Compound  Space group  System  Theory  Remark  Result
Y4Ru3Pd  P4/mmm  -  r²SCAN  -  near-Fermi-level density of states (DOS, window half-width ≈ 0.2 eV) 0.497 states/eV per atom
AuYOS  R-3m  -  PBEsol  -  near-Fermi-level density of states (DOS, window half-width ≈ 0.2 eV) 0.169 states/eV per atom
VAgBaRbSe4  I-4  -  r²SCAN  -  near-Fermi-level density of states (DOS, window half-width ≈ 0.2 eV) 0.294 states/eV per atom; spin polarization near EF 99.91 %; maximum atom-resolved spin moment 1.139 μB
MnCu4Se4  I-42m  pressurized to 4 GPa  HSE06  -  near-Fermi-level density of states (DOS, window half-width ≈ 0.2 eV) 0.329 states/eV per atom; spin polarization near EF 58.06 %; maximum atom-resolved spin moment 4.117 μB
AlMnMo  I4mm  -  PBEsol  -  near-Fermi-level density of states (DOS, window half-width ≈ 0.2 eV) 0.460 states/eV per atom; average Fermi velocity 3.448 10⁵ m/s; VRH shear modulus G 118.8 GPa; Young's modulus (Voigt–Reuss–Hill average) 299.9 GPa; elastic stiffness constant C11 376.7 GPa; elastic stiffness constant C12 106.8 GPa
AuHf4SiC2  P-6m2  keeping the Ta4AuSiC2 lattice  r²SCAN+SOC  -  near-Fermi-level density of states (DOS, window half-width ≈ 0.2 eV) 0.391 states/eV per atom
TiTa5C3  P3m1  -  PBEsol  -  near-Fermi-level density of states (DOS, window half-width ≈ 0.2 eV) 0.470 states/eV per atom
Sc2Ni2Ge  Immm  -  vdW-DF2  -  near-Fermi-level density of states (DOS, window half-width ≈ 0.2 eV) 0.822 states/eV per atom
SnSi4Ge2C  Pm  +1% biaxial strain in the (001) plane  r²SCAN  -  near-Fermi-level density of states (DOS, window half-width ≈ 0.2 eV) 0.098 states/eV per atom; E_strained − E_unstrained 2.365 meV/atom; average in-plane normal stress (+ tensile, − compressive) 1.913 GPa
MoMnTa8  P-1  pressurized to 10 GPa  rev-vdW-DF2  -  near-Fermi-level density of states (DOS, window half-width ≈ 0.2 eV) 0.872 states/eV per atom
ScGd3O  Pm-3m  pressurized to 3 GPa  AM05+U  not the ground state  near-Fermi-level density of states (DOS, window half-width ≈ 0.2 eV) 0.886 states/eV per atom; spin polarization near EF -16.33 %; maximum atom-resolved spin moment 7.000 μB
MgLa2Y  P4mm  -1.6% biaxial strain in the (001) plane  SOGGA  -  near-Fermi-level density of states (DOS, window half-width ≈ 0.2 eV) 1.232 states/eV per atom; average Fermi velocity 2.857 10⁵ m/s; E_strained − E_unstrained 1.195 meV/atom; average in-plane normal stress (+ tensile, − compressive) -0.456 GPa
GaCuLaMg  F-43m  -  MS-B86bl  -  near-Fermi-level density of states (DOS, window half-width ≈ 0.2 eV) 0.441 states/eV per atom; average Fermi velocity 6.320 10⁵ m/s
In3NAs2  P3m1  (10-10) plane strained biaxially by +2%  r²SCAN  -  near-Fermi-level density of states (DOS, window half-width ≈ 0.2 eV) 0.112 states/eV per atom; E_strained − E_unstrained 6.539 meV/atom; average in-plane normal stress (+ tensile, − compressive) 2.223 GPa
Pt3Mo  I4/mmm  -  optB86b-vdW  -  near-Fermi-level density of states (DOS, window half-width ≈ 0.2 eV) 0.792 states/eV per atom; average Fermi velocity 4.187 10⁵ m/s
Zr2AlN3  Immm  -  r²SCAN  -  near-Fermi-level density of states (DOS, window half-width ≈ 0.2 eV) 0.243 states/eV per atom